AlSiP (R3m), plane: (1 0 1), donors: 5, acceptors: 5, bias: 2, permittivity: 27.4 by Kwant, on bands from HSE06 with spin-orbit coupling (remark: or more, for an indirect gap, without phonons, with a chosen permittivity of 27.4) -> zero-bias tunnelling resistance-area product R0A 5 log₁₀ of Ω cm²